DFT results

| Compound | Theory | Remark | E_th (thermochemical, 0 K) [eV] |
|---|---|---|---|
| electron-induced dipolar dissociation of gaseous RhCl2 into Cl⁻ and RhCl⁺ | CCSD(T)//ωB97X-D3(BJ) | not checked against measurements | 8.61 |